{"compound": "reaction Cu(dmap)2* → Cu(CH3N(CH2)CH2CH(CH3)O)(dmap)* + H* on Al/Cu-terminated θ-CuAl2(101)", "system": "dmap: 1-dimethylamino-2-propoxide", "method": "harmonic transition-state theory on RPBE//rev-vdW-DF2", "remark": "a bond is so stretched that an adsorbate may be little more than its pieces; it probably has a faster way to split", "log10(k1/s⁻¹), forward step, T = 200 °C": -12.0, "log10(k1/s⁻¹), forward step, T = 300 °C": -7.8, "log10(k1/s⁻¹), forward step, T = 400 °C": -4.8}
{"compound": "dissociation of adsorbed CH into C* and H* on Ir(100)", "method": "harmonic transition-state theory on rev-vdW-DF2", "remark": "this method missed its lab check on barriers", "log10(k1/s⁻¹), forward step, T = 200 °C": 3.5, "log10(k1/s⁻¹), forward step, T = 300 °C": 5.2, "log10(k1/s⁻¹), forward step, T = 400 °C": 6.4, "log10 of the reverse reaction rate per site in s⁻¹ at unit coverages and 300 °C": 4.9}
{"compound": "reaction hfac* → CHC(CF3)O* + CF3CO* on Rh(100)", "system": "hfac: hexafluoroacetylacetonate", "method": "harmonic transition-state theory on rev-vdW-DF2", "remark": "this method missed its lab check on barriers", "log10(k1/s⁻¹), forward step, T = 200 °C": 7.1, "log10(k1/s⁻¹), forward step, T = 300 °C": 8.2, "log10(k1/s⁻¹), forward step, T = 400 °C": 8.9, "log10 of the reverse reaction rate per site in s⁻¹ at unit coverages and 300 °C": 2.9}
{"compound": "reaction Ru(chd)(CO)3* → Ru(cyclo[CH2CHCHCHCHCH])(CO)3* + H* on Al-terminated RuAl(100) precovered with 4.3 C2H5 per nm²", "system": "1.61 nm² cell, chd: 1,3-cyclohexadiene", "method": "harmonic transition-state theory on RPBE//rev-vdW-DF2", "remark": "the barrier may be too high, as the path starts above the reactants' lowest state; no saddle was found on the path; may be too fast, as any rise to the separated fragments isn't counted; the reactant is unbound in this method, so this means little", "log10(k1/s⁻¹), forward step, T = 200 °C": -26.9, "log10(k1/s⁻¹), forward step, T = 300 °C": -20.0, "log10(k1/s⁻¹), forward step, T = 400 °C": -15.2}
{"compound": "reaction cyclo[CH2CH2CH2CHCHCH]* → chd* + H* on Si/Ti-terminated C54-TiSi2(131) (axes a < b < c)", "system": "chd: 1,3-cyclohexadiene", "method": "harmonic transition-state theory on optB88-vdW//rev-vdW-DF2", "remark": "the same calculation in rev-vdW-DF2 missed its lab check on barriers", "log10(k1/s⁻¹), forward step, T = 200 °C": 8.8, "log10(k1/s⁻¹), forward step, T = 300 °C": 9.4, "log10(k1/s⁻¹), forward step, T = 400 °C": 9.9, "log10 of the reverse reaction rate per site in s⁻¹ at unit coverages and 300 °C": 9.7}
{"compound": "Ni(CO)4* → Ni(CO)3* + CO* on CH3-precovered (5.3 nm⁻²) Al/Ni-terminated NiAl(110)", "system": "0.94 nm² cell", "method": "harmonic transition-state theory on RPBE//rev-vdW-DF2", "remark": "may be too fast, as any rise to the separated fragments isn't counted; the reactant is unbound in this method, so this means little", "log10(k1/s⁻¹), forward step, T = 200 °C": 9.2, "log10(k1/s⁻¹), forward step, T = 300 °C": 9.7, "log10(k1/s⁻¹), forward step, T = 400 °C": 10.1}
{"compound": "reaction Hf(CH3O)(MeCp)2(NH2)* → Hf(CH3O)(MeCp)2* + NH2* on Hf/N-terminated HfN(100)", "method": "harmonic transition-state theory on rev-vdW-DF2", "remark": "this method missed its lab check on barriers", "log10(k1/s⁻¹), forward step, T = 200 °C": 4.9, "log10(k1/s⁻¹), forward step, T = 300 °C": 6.3, "log10(k1/s⁻¹), forward step, T = 400 °C": 7.2, "log10 of the reverse reaction rate per site in s⁻¹ at unit coverages and 300 °C": 11.5}
{"compound": "step CH3CH2I* → CH2CH2I* + H* on COD-precovered Ru(0001) (1.3 COD/nm²)", "system": "1.59 nm² cell, cod: 1,5-cyclooctadiene", "method": "harmonic transition-state theory on r2SCAN+rVV10//rev-vdW-DF2", "remark": "the same calculation in rev-vdW-DF2 missed its lab check on clean surfaces' barriers; the saddle is mainly another motion than the bond's breaking; may be too fast, as any rise to the separated fragments isn't counted; a reactant or product has no intact minimum; further bonds break past the saddle", "log10(k1/s⁻¹), forward step, T = 200 °C": 12.3, "log10(k1/s⁻¹), forward step, T = 300 °C": 12.4, "log10(k1/s⁻¹), forward step, T = 400 °C": 12.5}
{"compound": "the reaction SiH3N(CH3)2* → N(CH3)2* + SiH3* on Ni-terminated δ-Ni2Si(100) (axes b < a < c) precovered with 5.7 Cl per nm²", "system": "1.05 nm² cell", "method": "harmonic transition-state theory on RPBE//rev-vdW-DF2", "remark": "the layer rearranges into a higher form than its reference, and a lower one may exist; it may split as it lands; may be too fast, as any rise to the separated fragments isn't counted", "log10(k1/s⁻¹), forward step, T = 200 °C": -4.8, "log10(k1/s⁻¹), forward step, T = 300 °C": -2.0, "log10(k1/s⁻¹), forward step, T = 400 °C": -0.1}
{"compound": "Me-amd loss from adsorbed Al(Me-amd)(CH3) on Co(0001), giving adsorbed Al(CH3) and adsorbed Me-amd", "system": "Me-amd: N,N'-dimethylacetamidinate", "method": "harmonic transition-state theory on RPBE//rev-vdW-DF2", "log10(k1/s⁻¹), forward step, T = 200 °C": 7.7, "log10(k1/s⁻¹), forward step, T = 300 °C": 8.5, "log10(k1/s⁻¹), forward step, T = 400 °C": 9.0, "log10 of the reverse reaction rate per site in s⁻¹ at unit coverages and 300 °C": 9.8}
{"compound": "reaction Al(N(CH3)2)2(Me-amd)* → Al(N(CH3)2)2* + Me-amd* on Al-terminated Ni2Al3(10-11)", "system": "Me-amd: N,N'-dimethylacetamidinate", "method": "harmonic transition-state theory on rev-vdW-DF2", "remark": "this method missed its lab check on barriers; the barrier may be far too high, as the path may not begin at the reactant's lowest pose; no saddle, as the path falls straight to the products", "log10(k1/s⁻¹), forward step, T = 200 °C": 8.5, "log10(k1/s⁻¹), forward step, T = 300 °C": 9.4, "log10(k1/s⁻¹), forward step, T = 400 °C": 10.1, "log10 of the reverse reaction rate per site in s⁻¹ at unit coverages and 300 °C": 4.8, "log10 of the reaction probability per gas-surface collision at 300 °C": 0.0}
{"compound": "the reaction AlCl3I* → AlCl3* + I* on Al/Cu-terminated η2-CuAl(001) (axes b < c < a)", "method": "harmonic transition-state theory on r2SCAN+rVV10//rev-vdW-DF2", "remark": "the same calculation in rev-vdW-DF2 missed its lab check on barriers", "log10(k1/s⁻¹), forward step, T = 200 °C": 11.2, "log10(k1/s⁻¹), forward step, T = 300 °C": 11.4, "log10(k1/s⁻¹), forward step, T = 400 °C": 11.6, "log10 of the reverse reaction rate per site in s⁻¹ at unit coverages and 300 °C": 7.7}
{"compound": "the reaction AlH3(N(CH3)3)* → AlH3* + N(CH3)3* on Al-terminated γ-TiAl(110) precovered with 3.7 CH3CH(CH3)O per nm²", "system": "1.37 nm² cell", "method": "harmonic transition-state theory on r2SCAN+rVV10//rev-vdW-DF2", "remark": "the same calculation in rev-vdW-DF2 missed its lab check on clean surfaces' barriers; the layer rearranges into a higher form than its reference, and a lower one may exist; it may split as it lands; the search may have missed a lower arrangement of the layer; the barrier may be far too high, as the top wasn't joined to the reactant; no saddle, as the path falls straight to the products; the slab's lower magnetic state isn't used; may be too fast, as any rise to the separated fragments isn't counted", "log10(k1/s⁻¹), forward step, T = 200 °C": 3.6, "log10(k1/s⁻¹), forward step, T = 300 °C": 5.4, "log10(k1/s⁻¹), forward step, T = 400 °C": 6.7}
{"compound": "bond-breaking step N2O* → NO* + nitrogen adatom on molybdenum (110) with a preadsorbed CH2CHCHCH2 density of 1.8 nm⁻²", "system": "1.12 nm² cell", "method": "harmonic transition-state theory on r2SCAN+rVV10//rev-vdW-DF2", "remark": "the same calculation in rev-vdW-DF2 missed its lab check on clean surfaces' barriers; the layer rearranges into a higher form than its reference, and a lower one may exist; an adsorbed state may be short-lived; it may split as it lands; the layer has a lower arrangement that the search missed", "log10(k1/s⁻¹), forward step, T = 200 °C": 8.1, "log10(k1/s⁻¹), forward step, T = 300 °C": 9.0, "log10(k1/s⁻¹), forward step, T = 400 °C": 9.6}
{"compound": "SiH3SiH2SiH2(a) → SiH3SiH2(a) + SiH2(a), Ti5Si3(0001), Si/Ti termination", "method": "harmonic transition-state theory on rev-vdW-DF2", "remark": "this method missed its lab check on barriers; the program warned about an electronic state; an adsorbate has partly split; only an estimate, as no saddle converged", "log10(k1/s⁻¹), forward step, T = 200 °C": 4.7, "log10(k1/s⁻¹), forward step, T = 300 °C": 6.2, "log10(k1/s⁻¹), forward step, T = 400 °C": 7.2}
{"compound": "the reaction Mo((CH3)3CNH)((CH3)3CN)N* → Mo((CH3)3CN)2N* + H* on Mo/N-terminated β-Mo2N(001)", "method": "harmonic transition-state theory on optB88-vdW//rev-vdW-DF2", "remark": "the same calculation in rev-vdW-DF2 missed its lab check on barriers; the program warned about an electronic state; the barrier may be far too high, as the path may not begin at the reactant's lowest pose", "log10(k1/s⁻¹), forward step, T = 200 °C": 1.4, "log10(k1/s⁻¹), forward step, T = 300 °C": 3.6, "log10(k1/s⁻¹), forward step, T = 400 °C": 5.1, "log10 of the reverse reaction rate per site in s⁻¹ at unit coverages and 300 °C": 3.2}
{"compound": "the reaction MoOCl4* → MoOCl3* + Cl* on Si-terminated tetragonal MoSi2(112) precovered with 7.3 H per nm²", "system": "1.24 nm² cell", "method": "harmonic transition-state theory on optB88-vdW//rev-vdW-DF2", "remark": "the same calculation in rev-vdW-DF2 missed its lab check on clean surfaces' barriers; the layer rearranges into a higher form than its reference, and a lower one may exist; the saddle has no imaginary mode on a rigid slab; the surface itself rearranges; may be too fast, as any rise to the separated fragments isn't counted", "log10(k1/s⁻¹), forward step, T = 200 °C": 9.4, "log10(k1/s⁻¹), forward step, T = 300 °C": 10.0, "log10(k1/s⁻¹), forward step, T = 400 °C": 10.4}
{"compound": "the reaction SiH2Cl2* → SiH2Cl* + Cl* on Co/Si-terminated CoSi(100) precovered with 3.4 CH2CHCH2 per nm²", "system": "1.17 nm² cell", "method": "harmonic transition-state theory on optB88-vdW//rev-vdW-DF2", "remark": "the same calculation in rev-vdW-DF2 missed its lab check on clean surfaces' barriers; the layer rearranges into a higher form than its reference, and a lower one may exist; an adsorbed state may be short-lived; it may split as it lands; the saddle has no imaginary mode on a rigid slab", "log10(k1/s⁻¹), forward step, T = 200 °C": 8.1, "log10(k1/s⁻¹), forward step, T = 300 °C": 8.9, "log10(k1/s⁻¹), forward step, T = 400 °C": 9.4}
{"compound": "reaction IrCl(CO)3* → IrCl(CO)2* + CO* on Si-terminated IrSi(011) (axes b < a < c) precovered with 7.6 Si per nm²", "system": "1.57 nm² cell", "method": "harmonic transition-state theory on r2SCAN+rVV10//rev-vdW-DF2", "remark": "the same calculation in rev-vdW-DF2 missed its lab check on clean surfaces' barriers; an adsorbed state may be short-lived; it may split as it lands; only an estimate, as no saddle converged; may be too fast, as any rise to the separated fragments isn't counted", "log10(k1/s⁻¹), forward step, T = 200 °C": 7.2, "log10(k1/s⁻¹), forward step, T = 300 °C": 8.7, "log10(k1/s⁻¹), forward step, T = 400 °C": 9.7}
{"compound": "reaction Al(CH3CH(CH2)CH3)3Cl* + ZrCl3* → Al(CH3CH(CH2)CH3)2Cl* + Zr(CH3CH(CH2)CH3)Cl3* on Al-terminated D023-ZrAl3(110)", "method": "harmonic transition-state theory on optB88-vdW//rev-vdW-DF2", "remark": "the same calculation in rev-vdW-DF2 missed its lab check on barriers", "log10 of the forward reaction rate per site in s⁻¹ at unit coverages and 200 °C": 4.7, "log10 of the forward reaction rate per site in s⁻¹ at unit coverages and 300 °C": 6.0, "log10 of the forward reaction rate per site in s⁻¹ at unit coverages and 400 °C": 6.9, "log10 of the reverse reaction rate per site in s⁻¹ at unit coverages and 300 °C": 0.4}
{"compound": "the reaction SiCl2F2* → SiClF2* + Cl* on Ni/Si-terminated NiSi(010) (axes b < a < c)", "method": "harmonic transition-state theory on r2SCAN+rVV10//rev-vdW-DF2", "remark": "the same calculation in rev-vdW-DF2 missed its lab check on barriers", "log10(k1/s⁻¹), forward step, T = 200 °C": 7.6, "log10(k1/s⁻¹), forward step, T = 300 °C": 8.4, "log10(k1/s⁻¹), forward step, T = 400 °C": 9.0, "log10 of the reverse reaction rate per site in s⁻¹ at unit coverages and 300 °C": -2.4, "log10 of the reaction probability per gas-surface collision at 300 °C": -4.6}
{"compound": "decomposition of CH2C* to CHC* + H* over aluminum-terminated Al3Ti(110) with preadsorbed carbon (10.7 atoms/nm²)", "system": "1.4 nm² cell", "method": "harmonic transition-state theory on rev-vdW-DF2", "remark": "this method missed its lab check on clean surfaces' barriers; the surface itself rearranges; the layer rearranges into a lower form than its reference; the layer has a lower arrangement that the search missed; counts from the reactant's rearranged layer; may include a further rebuilding of the surface", "log10(k1/s⁻¹), forward step, T = 200 °C": 7.5, "log10(k1/s⁻¹), forward step, T = 300 °C": 8.5, "log10(k1/s⁻¹), forward step, T = 400 °C": 9.2}
{"compound": "the reaction SiH3Cl* → SiH3* + Cl* on Si-terminated NiSi2(111) precovered with 15.6 Ni per nm²", "system": "1.15 nm² cell", "method": "harmonic transition-state theory on rev-vdW-DF2", "remark": "this method missed its lab check on clean surfaces' barriers", "log10(k1/s⁻¹), forward step, T = 200 °C": 9.4, "log10(k1/s⁻¹), forward step, T = 300 °C": 10.0, "log10(k1/s⁻¹), forward step, T = 400 °C": 10.4, "log10 of the reverse reaction rate per site in s⁻¹ at unit coverages and 300 °C": 8.5, "log10 of the reaction probability per gas-surface collision at 300 °C": 0.0}
{"compound": "the reaction SiF3N(CH3)2* → SiF2N(CH3)2* + F* on Co/Si-terminated CoSi2(110)", "method": "harmonic transition-state theory on optB88-vdW//rev-vdW-DF2", "remark": "the same calculation in rev-vdW-DF2 missed its lab check on barriers; the saddle is mainly another motion than the bond's breaking", "log10(k1/s⁻¹), forward step, T = 200 °C": 5.4, "log10(k1/s⁻¹), forward step, T = 300 °C": 6.5, "log10(k1/s⁻¹), forward step, T = 400 °C": 7.3, "log10 of the reverse reaction rate per site in s⁻¹ at unit coverages and 300 °C": 2.5, "log10 of the reaction probability per gas-surface collision at 300 °C": -5.9}